When wurtzite BeSe (P63mc) is calculated with PBEsol on HSE06 bands+SOC (remark: doubtful), the hole mobility perpendicular to the strained plane at 300 K is 389.9 cm2/V·s.